| compound | space group | system | method | density of states within about 0.4 eV of the Fermi level [states/eV per atom] |
|---|---|---|---|---|
| ZrTiSe2Te2 | P3m1 | neutral Zr vacancy, 24-atom cell | r²SCAN+D3(BJ) | 0.310 |